DFT results

At the MACE-MPA-0 (machine-learned potential) level, a neutral missing Nb atom in ordered Ta$_{0.5}$Nb$_{0.5}$N [P-3m1] (36-atom cell, chemical potentials of the pure elements) shows a formation energy E$_{f}$ of 1.5 eV. According to vdW-DF3-opt1, a neutral missing As atom in Ga$_{4}$PAs$_{2}$Sb [Amm2] (32-atom cell, chemical potentials of the pure elements) (remark: doubtful: it includes the strain energy of another functional's geometry) has a formation energy E$_{f}$ of 2.2 eV. According to PBEsol, a neutral missing N atom (next to 3 Ca and 3 Ta) in CaMgTaN$_{3}$ [P2$_{1}$/m] (24-atom cell, chemical potentials of the pure elements) has a formation energy E$_{f}$ of 3.6 eV. At the PBEsol level, a neutral Te antisite on the S site (site 2 of 3) in Pb$_{2}$Cd$_{2}$S$_{3}$Te [Pm] (32-atom cell, chemical potentials of the pure elements) shows a formation energy E$_{f}$ of 0.7 eV. According to r²SCAN+D3(BJ)-ATM+SOC, a neutral missing In atom in ordered In$_{0.4}$Ga$_{0.6}$Sb [I-4m2] (30-atom cell, chemical potentials of the pure elements) (remark: doubtful: it includes the strain energy of another functional's geometry) has a formation energy E$_{f}$ of 2.5 eV. According to r²SCAN+D3(BJ)-ATM, a neutral Te-on-Se antisite (site 6 of 7) in W3MoSe7Te [Pm] (24-atom cell, from the pure elements) has a formation energy E$_{f}$ of 0.8 eV. According to r²SCAN, a neutral missing O atom in LiH$_{3}$N$_{3}$C$_{3}$O$_{3}$Cl [R3m] (28-atom cell, chemical potentials of the pure elements) has a formation energy E$_{f}$ of 4.3 eV. According to OFR2, neutral B in an interstitial position in SrNb$_{5}$O$_{8}$ [P4/m] (28-atom cell, chemical potentials of the pure elements) (remark: doubtful: it includes the strain energy of another functional's geometry) has a formation energy E$_{f}$ of 0.0 eV. According to r²SCAN, a neutral Sr antisite on the Sb site in BaSrAgSb [F-43m] (32-atom cell, chemical potentials of the pure elements) has a formation energy E$_{f}$ of 4.0 eV. At the r²SCAN level, a neutral missing Al atom in ScV$_{2}$AlO$_{6}$ [R3] (40-atom cell, chemical potentials of the pure elements) shows a formation energy E$_{f}$ of 4.2 eV. According to r²SCAN+SOC, a neutral missing Ti atom in Zr$_{2}$TiNbN$_{4}$ [P4mm] (32-atom cell, chemical potentials of the pure elements) (remark: doubtful) has a formation energy E$_{f}$ of 2.3 eV. According to PBEsol, a neutral Cu-on-Ti antisite in HfTiCu2Ge4 [P4mm] (32-atom cell, from the pure elements) has a formation energy E$_{f}$ of 3.0 eV.